Computed values

1. WMoSiGe3 [Amm2], neutral Si-on-W antisite, 36-atom cell: PBEsol density of electronic states g(E) within roughly 0.4 eV on either side of the Fermi level 0.307 states/eV per atom
2. tetragonal VW<sub>2</sub>GeSi<sub>5</sub> [No. 107], molybdenum replacing vanadium (Mo<sub>V</sub>), 1 in 4: HISS density of electronic states g(E) within roughly 0.4 eV on either side of the Fermi level 0.183 states/eV per atom
3. PtAu2Sn3 [R-3c]: HSE03 density of electronic states g(E) within roughly 0.4 eV on either side of the Fermi level 0.308 states/eV per atom
4. tetragonal Sr<sub>2</sub>Pd<sub>4</sub>GeAs<sub>3</sub> [No. 115], neutral vacant strontium site (Va<sub>Sr</sub>), 30-atom cell: HISS density of electronic states g(E) within roughly 0.4 eV on either side of the Fermi level 0.398 states/eV per atom
5. orthorhombic YNbN<sub>2</sub> [No. 62]: HSE06 density of electronic states g(E) within roughly 0.4 eV on either side of the Fermi level 0.196 states/eV per atom
6. rhombohedral Hf<sub>3</sub>Zr<sub>2</sub>V<sub>3</sub>N<sub>8</sub> [No. 160], oxygen replacing nitrogen (O<sub>N</sub>) (site 5 of 8), 12.5% O: r2SCAN (remark: doubtful) density of electronic states g(E) within roughly 0.4 eV on either side of the Fermi level 0.454 states/eV per atom, spin polarization P close to the Fermi level 14.33 %, total spin magnetic moment of the cell 2.43 μ_B, largest local magnetic moment (spin contribution) 1.856 μ_B
7. trigonal VWN<sub>2</sub> [No. 156], titanium replacing vanadium (Ti<sub>V</sub>) (site 3 of 3), 1 in 12: PBEsol density of electronic states g(E) within roughly 0.4 eV on either side of the Fermi level 0.393 states/eV per atom
8. monoclinic La<sub>4</sub>GeBiTe<sub>2</sub> [No. 10]: HISS density of electronic states g(E) within roughly 0.4 eV on either side of the Fermi level 0.270 states/eV per atom
9. tetragonal Nb<sub>3</sub>Ru [No. 123], neutral ruthenium antisite on the niobium site (Ru<sub>Nb</sub>) (next to 4 Nb and 4 Ru), 32-atom cell: r2SCAN density of electronic states g(E) within roughly 0.4 eV on either side of the Fermi level 0.656 states/eV per atom
10. monoclinic LaZnAl [No. 12], neutral vacant aluminum site (Va<sub>Al</sub>), 24-atom cell: TM density of electronic states g(E) within roughly 0.4 eV on either side of the Fermi level 0.673 states/eV per atom
11. monoclinic Co<sub>2</sub>PdAu<sub>6</sub> [No. 12]: PBEsol density of electronic states g(E) within roughly 0.4 eV on either side of the Fermi level 1.020 states/eV per atom, spin polarization P close to the Fermi level -70.07 %, G<sub>VRH</sub> 42.28 GPa, VRH-averaged elastic modulus E 117.7 GPa, highest phonon frequency at q = 0 for the cell used in the calculation 198.4 1/cm, largest local magnetic moment (spin contribution) 1.848 μ_B
12. monoclinic Mg<sub>13</sub>Co [No. 12], neutral vacant magnesium site (Va<sub>Mg</sub>) (site 2 of 5), 28-atom cell: r2SCAN-L density of electronic states g(E) within roughly 0.4 eV on either side of the Fermi level 0.452 states/eV per atom
13. LaCu2O4 [I41/a], neutral He interstitial, 28-atom cell: r2SCAN (remark: doubtful: the cells may differ in a second way, such as a distortion that only some of them made, so their differences needn't come from the stated change) density of electronic states g(E) within roughly 0.4 eV on either side of the Fermi level 0.157 states/eV per atom, spin polarization P close to the Fermi level 55.90 %, largest local magnetic moment (spin contribution) 0.547 μ_B
14. rhombohedral ordered W<sub>1.5</sub>Mo<sub>1.5</sub>Al [No. 155], neutral vacant molybdenum site (Va<sub>Mo</sub>), 32-atom cell: OFR2 density of electronic states g(E) within roughly 0.4 eV on either side of the Fermi level 0.502 states/eV per atom
15. SrCu [P63/mmc]: rev-vdW-DF2 (remark: doubtful) density of electronic states g(E) within roughly 0.4 eV on either side of the Fermi level 0.570 states/eV per atom
16. orthorhombic Zr<sub>3</sub>NbC<sub>4</sub> [No. 65]: PBEsol density of electronic states g(E) within roughly 0.4 eV on either side of the Fermi level 0.250 states/eV per atom
17. tetragonal Sr<sub>5</sub>IrSnN<sub>2</sub> [No. 123]: PBEsol (remark: not the ground state) density of electronic states g(E) within roughly 0.4 eV on either side of the Fermi level 0.622 states/eV per atom, spin polarization P close to the Fermi level -2.04 %, largest local magnetic moment (spin contribution) 0.618 μ_B
18. monoclinic Ru<sub>5</sub>Al<sub>6</sub> [No. 12], nickel replacing aluminum (Ni<sub>Al</sub>) (13-fold site), 1 in 18: HSE06 density of electronic states g(E) within roughly 0.4 eV on either side of the Fermi level 0.414 states/eV per atom
19. orthorhombic SrGaSb [No. 62]: r2SCAN density of electronic states g(E) within roughly 0.4 eV on either side of the Fermi level 0.135 states/eV per atom
20. LaPdGa [P-62m]: HSE06 density of electronic states g(E) within roughly 0.4 eV on either side of the Fermi level 0.509 states/eV per atom
21. orthorhombic Sr<sub>5</sub>Au<sub>2</sub>Ga [No. 69]: LDA density of electronic states g(E) within roughly 0.4 eV on either side of the Fermi level 0.810 states/eV per atom
22. trigonal WVS3Se [P3m1, #156]: GAM density of electronic states g(E) within roughly 0.4 eV on either side of the Fermi level 0.218 states/eV per atom, spin polarization P close to the Fermi level -46.93 %, largest local magnetic moment (spin contribution) 1.024 μ_B
23. L21 MnCo<sub>2</sub>Ge, copper replacing germanium (Cu<sub>Ge</sub>), 1 in 8: PBEsol density of electronic states g(E) within roughly 0.4 eV on either side of the Fermi level 0.493 states/eV per atom, spin polarization P close to the Fermi level 57.66 %, total spin magnetic moment of the cell 37.13 μ_B, largest local magnetic moment (spin contribution) 2.892 μ_B
24. monoclinic Co<sub>2</sub>Cu<sub>2</sub>Ni [No. 12]: LDA density of electronic states g(E) within roughly 0.4 eV on either side of the Fermi level 1.057 states/eV per atom, spin polarization P close to the Fermi level -61.02 %, largest local magnetic moment (spin contribution) 1.589 μ_B
25. Sr2Ni4Ga3Sn [C222], Li substituting for Ga (4-fold site), 1 in 9: HSE06 density of electronic states g(E) within roughly 0.4 eV on either side of the Fermi level 0.447 states/eV per atom
26. Heusler NbCo2Al [Fm-3m], Cu substituting for Co, 12.5% Cu: r2SCAN+rVV10 density of electronic states g(E) within roughly 0.4 eV on either side of the Fermi level 0.292 states/eV per atom, spin polarization P close to the Fermi level 17.45 %, total spin magnetic moment of the cell 7.606 μ_B, largest local magnetic moment (spin contribution) 1.328 μ_B
27. trigonal HfTi<sub>2</sub>Te<sub>6</sub> [No. 162]: HSE06+D3(BJ) density of electronic states g(E) within roughly 0.4 eV on either side of the Fermi level 0.287 states/eV per atom
28. Sc5PSe4 [I4/m], Cl substituting for Se, 1 in 12: LDA density of electronic states g(E) within roughly 0.4 eV on either side of the Fermi level 0.526 states/eV per atom
29. tetragonal PtAu<sub>2</sub>Zn [No. 99], aluminum replacing zinc (Al<sub>Zn</sub>), 25% Al: PBEsol density of electronic states g(E) within roughly 0.4 eV on either side of the Fermi level 0.296 states/eV per atom
30. orthorhombic YIrSi [No. 62], hafnium replacing yttrium (Hf<sub>Y</sub>), 6.25% Hf: HISS density of electronic states g(E) within roughly 0.4 eV on either side of the Fermi level 0.188 states/eV per atom
31. Hf2TaS3Te3, Sb substituting for Te (site 2 of 3) in a sheet, 1 in 9: r2SCAN+D3(BJ) density of electronic states g(E) within roughly 0.4 eV on either side of the Fermi level 0.361 states/eV per atom
32. cubic Ni<sub>2</sub>As [No. 225]: HSE06 density of electronic states g(E) within roughly 0.4 eV on either side of the Fermi level 0.618 states/eV per atom